Crystal & Method & Remark & Result \\
\hline
reaction SiC* → C* + Si* on Co/Si-terminated CoSi(100) & harmonic transition-state theory on r2SCAN+rVV10//rev-vdW-DF2 & the same calculation in rev-vdW-DF2 missed its lab check on barriers; the slab's lower magnetic state isn't used & log10 of the rate constant of the forward reaction in s⁻¹ at 200 °C 1.5; log10 of the rate constant of the forward reaction in s⁻¹ at 300 °C 3.5; log10 of the rate constant of the forward reaction in s⁻¹ at 400 °C 4.8 \\
conversion of adsorbed CH3C(O)2CHC(CH3)O and adsorbed oxygen into adsorbed CH3C(O)2CHC(CH2)O and adsorbed OH on Ru(10-11) & harmonic transition-state theory on RPBE//rev-vdW-DF2 & the barrier may be too low, as DFT didn't follow the whole path & common logarithm of the rate constant of the forward reaction in s⁻¹ per site, at 200 °C and unit coverages -0.4; common logarithm of the rate constant of the forward reaction in s⁻¹ per site, at 300 °C and unit coverages 1.9; common logarithm of the rate constant of the forward reaction in s⁻¹ per site, at 400 °C and unit coverages 3.5; log10 of the reverse reaction rate per site in s⁻¹ at unit coverages and 300 °C 3.0 \\